DFT-r2SCAN run on CaCuBi (P63/mmc), r²SCAN geometry (remark: without dispersion, so weakly bound layers or chains may lie too far apart; its Fermi surface is small, so slight doping could change this greatly; it has a gap, or nearly one, in some functional, so may be no metal) finished: mean Fermi velocity vF = 4.17 ×10⁵ m/s
DFT-HSE06 run on Ga dangling bond backed by two As atoms and one O atom near the Al2O3 interface with the cation-terminated (001) face of In0.5Ga0.5As, 0.5 Å into the In0.5Ga0.5As from interface 2, the lower cation-terminated (001) face of In0.5Ga0.5As against Al2O3, total charge 0, reaction: among the atoms of Ga• + HF, a step that breaks In-As, In-F, Al-O and O-H and forms Ga-F, In-H and Al-F (remark: one path at one site in one model; not checked against measurements) finished: asymptotic reaction energy (separated reactants to separated products) = 0.57 eV
DFT-r2SCAN run on In-Zn-O in the amorphous phase (In:Zn at. ratio 1:2), O atom (bonded to 3 In and 1 Zn; 2.97 Å from the defect) at an O vacancy holding one H (charge +1; as H on metal; the missing O was bonded to 4 In; nearest metals In at 1.9 Å, In at 2.2 Å, In at 2.5 Å, Zn at 2.9 Å and In at 2.9 Å) (remark: not checked against measurements; a learned potential made the glass; without the cell's charged background, about 0.2 eV higher per unit of positive charge; with the core hole its sign may differ) finished: initial-state O 1s binding energy relative to the average for oxygen in the defect-free film = 0.25 eV, change in the atom's initial-state O 1s binding energy on introducing the defect = 0.06 eV
DFT-r2SCAN run on amorphous InGaZnO4 (cooled at 270 K/ps), Zn atom (neighbours O at 1.90, 2.03 and 2.09 Å; H at 1.60 Å; nearest metal Zn at 2.60 Å; 1.6 Å from the defect) at an O vacancy holding one H (charge -1; as H on metal; the missing O was bonded to 1 In, 1 Ga and 2 Zn; nearest metals Zn at 1.8 Å, In at 2.0 Å, Ga at 2.2 Å, Zn at 2.3 Å and In at 3.4 Å) (remark: such values missed their lab check; a learned potential made the glass; it may ionize in a larger cell; metals trap two of the electrons, and in HSE06 such forms are almost never as stable as charge +1; includes a lasting rearrangement of the glass; the sign means little, as η is near 1) finished: ⁶⁷Zn quadrupole coupling constant (C_Q) = -34.1 MHz, asymmetry parameter η of the electric field gradient tensor = 0.94
HSE06 ΔSCF on r²SCAN geometries run on amorphous mixed oxide of indium, gallium and zinc in the atomic proportions 10:1:1, In atom (with a share of the trapped electrons; neighbours O at 2.12, 2.14, 2.15 and 2.21 Å; nearest metal In at 2.90 Å; 1.83 Å from the defect) at an O vacancy (charge 0; the missing O was bonded to 2 In and 1 Ga; nearest metals In at 1.7 Å, In at 1.8 Å, Ga at 2.2 Å, In at 3.6 Å and Zn at 3.8 Å) (remark: not checked against measurements; a learned potential made the glass; it may ionize in a larger cell) finished: EB(In 3d) − ⟨EB(In 3d, defect-free film)⟩ = -0.46 eV
r²SCAN-D4/SMD//B3LYP-D4 run on the aqueous reaction Br2 + GaCl2(AsH2)(H2O) → AsH2Br + GaBrCl2(H2O), undissociated molecules at 1 mol/L in pure water, no explicit solvent (remark: checked against only a few measurements) finished: ΔrG(25 °C) = -203.6 kJ mol⁻¹
DFT-r2SCAN run on amorphous mixed oxide of indium, gallium and zinc in the atomic proportions 3:2:1, Zn atom (bonded to 4 O at 1.94 to 2.01 Å), quenched sample no. 2, free of defects (remark: such values missed their lab check; a learned potential made the glass) finished: ⁶⁷Zn quadrupole coupling constant (C_Q) = -16.6 MHz, asymmetry parameter η of the electric field gradient tensor = 0.83
HISS run on diamond cubic Si (Fd-3m), Bi on Si's site next to a vacancy of Si, net spin 1 μB at charge 0 and 2 μB at charge -1 (remark: the spin is unsure; may be a broken-symmetry spin state) finished: mass-weighted lattice relaxation ΔQ between the 0 and -1 charge states = 1.89 amu^½ Å, largest atom displacement on changing charge state, 0/-1 = 0.17 Å
ωB97M-V/C-PCM//B3LYP-D4 run on aqueous cleavage of the Si-B bond of SiH2(OH)-BH3⁻ (a cluster model of boron-doped silicon) by OH⁻, 3 additional explicit water molecules, 1 M etchant, direct pathway without adduct formation (remark: this method missed its lab check; continuum solvation is poor at so high a charge) finished: complexation free energy at 25 °C (reactant complex minus separated reactants) = 25.6 kJ mol⁻¹, ΔG(TS1) vs. separated reactants (H transfer, 25 °C) = 164.3 kJ mol⁻¹, ΔG(INT) vs. separated reactants (bond intact, 25 °C) = 77.7 kJ mol⁻¹, Gibbs energy of the second transition state relative to the separated reactants (Si-O forms, Si-B breaks and H transfer, 25 °C) = 90.2 kJ/mol, product-complex free energy at 25 °C, referenced to the free reactants = -97.4 kJ mol⁻¹
LC-ωPBE-D3(BJ)/SMD//B3LYP-D4 run on the aqueous cleavage of the Ge-Si bond of Ge(SiH3)2F-SiH3 (a cluster model of SiGe) by OH⁻, 3 further explicit waters, etchant at 1 mol/L, associative path (remark: this method missed its lab check) finished: product-complex free energy at 25 °C, referenced to the free reactants = -11.3 kJ mol⁻¹
DFT-HSE06 run on rhombohedral antimony telluride (R-3m), hydrogen in an interstitial position, each chemical potential set to the energy per atom of the pure element (remark: an unsure finite-size correction; a lower state may be missing; not checked against measurements) finished: defect formation enthalpy with the Fermi energy at midgap = 0.81 eV, most stable charge state with the Fermi level at midgap = -1 e, formation energy at the VBM for charge state +1 = 0.84 eV, formation energy at the VBM for charge state -1 = 1.02 eV
rev-vdW-DF2 run on elementary step NH3* + * → NH2* + H* on Mo(321) (remark: this method missed its lab check) finished: activation energy from the adsorbed reactant = 0.65 eV, apparent activation energy relative to the gas-phase reactant = -0.54 eV
DFT-r2SCAN run on PZT 50/50 (Pb2ZrTiO6) (R3m), substitutional sodium impurity at the titanium site (remark: this charge state isn't settled) finished: shortest Na–O bond length, q = +1 = 2.15 Å, off-centre displacement of the Na atom at charge +1 = 0.12 Å, shortest Na–O bond length, q = -3 = 2.15 Å, off-centre displacement of the Na atom at charge -3 = 0.07 Å
r²SCAN-D4//ωB97X-D3(BJ) run on unimolecular gas-phase decomposition of Si(SiH3) to Si + SiH3 (remark: not checked against measurements) finished: bond dissociation energy at 0 K = 2.41 eV
DFT-r2SCAN run on amorphous mixed oxide of indium, gallium and zinc in the atomic proportions 1:1:4, In atom (bonded to 5 O; 3.83 Å from the defect) at an O vacancy holding two H (charge +2; as one H on metal and a hydroxyl; the missing O was bonded to 4 Zn; nearest metals Zn at 2.0 Å, Zn at 2.3 Å, Zn at 2.3 Å, Zn at 2.3 Å and Zn at 3.5 Å) (remark: not checked against measurements; a learned potential made the glass; without the cell's charged background, about 0.2 eV higher per unit of positive charge; with the core hole its sign may differ) finished: initial-state In 1s binding energy relative to the average for indium in the defect-free film = 0.00 eV, change in the atom's initial-state In 1s binding energy on introducing the defect = -0.08 eV
DFT-PBEsol run on adsorbed tungsten cluster of 3 atoms on clean TaC(100), lowest-energy isomer identified, without surface reaction (remark: the same calculation in r2SCAN+rVV10 missed its lab check) finished: average adatom–adatom binding energy per atom of the cluster, isolated-adatom reference (positive = attractive) = 1.60 eV, energy to remove one atom from the cluster as an isolated adatom = 2.22 eV, energy per atom above the bulk-metal reference = 2.40 eV, energy released per atom on forming the adsorbed cluster from free gas-phase atoms (positive if exothermic) = 6.74 eV
ωB97M-V/C-PCM//B3LYP-D4 run on Ge-Ge bond cleavage by F⁻ in the germanium cluster model GeH(GeH3)2-GeH3 in water, 3 additional explicit water molecules, 1 M etchant, direct pathway without adduct formation (remark: this method missed its lab check; the change with temperature is unreliable; ωB97M-V's barriers for Ge and SiGe are far above those from measured etch rates) finished: log10 of the Eyring rate constant per bond (s⁻¹) at 80 °C and 1 M etchant = -11.4
RPBE-D3//r²SCAN+rVV10 run on SiMe2(NMe2)2 adsorbed on α-cristobalite SiO2(101) with 2.4 OSiMe3 and 2.4 OH per nm², coverage 0.61 × 10¹⁴ cm⁻², molecular state (remark: not checked against measurements; one of several forms of this termination) finished: E_slab+ads − E_slab − E_ads,free = -0.55 eV
r²SCAN + SOC run on rocksalt yttrium monotelluride (Fm-3m), r²SCAN geometry (remark: without dispersion, so weakly bound layers or chains may lie too far apart; the lattice has imaginary phonons at 295 K in one or more functionals) finished: ρ₀ × λ, isotropic constant electron mean free path = 12.2 ×10⁻¹⁶ Ω m²
CCSD(T)//ωB97X-D3(BJ) run on vapor-phase elimination of atomic O from RhOI2 to give RhI2 (remark: not checked against measurements; some of this molecule's thresholds have a large triples correction; a ground state's spin is unsure) finished: bond dissociation energy at 0 K = 3.91 eV
rev-vdW-DF2 run on atomic Ir adsorbed on Ir(111) precovered with 7.8 CO per nm², 1.03 nm² cell (remark: this method missed its lab check on clean surfaces) finished: formation energy relative to the Ir bulk phase = 2.02 eV, ΔΔE_ads vs. clean surface (positive = weaker binding) = 0.19 eV
DFT-r2SCAN run on an O vacancy in amorphous In-Zn oxide (In:Zn = 1:3), Fermi level at the conduction band minimum, against ½O2 (remark: a learned potential made the glass; not checked against measurements) finished: site-to-site variation (standard deviation) of ΔHf for the defect with charge +2 = 0.62 eV
HSE06-D3(BJ)//r²SCAN+rVV10 run on amorphous WO3 surface bearing 4.1 OH groups per square nanometer, a model of the native oxide on W metal, reaction O-H* + HfCp2Cl2 → O-Hf(C5H5)2Cl* + HCl (HfCp2Cl2 = dichlorobis(cyclopentadienyl)hafnium), simulation cell cross-section 1.46 nm² (remark: not checked against measurements; a structure isn't fully relaxed; one patch of a glass that a learned potential made) finished: energy change of reaction from isolated reactants to adsorbed products = -1.06 eV, ΔE, separated reactants → separated products = -0.49 eV, desorption energy E_des of the gas-phase product = 0.56 eV
DFT-PBEsol run on Mg solute at the Σ3 (112)[1-10] STGB in fcc Cu, Γ = 1/0.63 atoms/nm² (remark: the same calculation in r2SCAN missed its lab check) finished: lowest segregation energy, referenced to a substitutional site in bulk Cu (negative values favour segregation) = -0.32 eV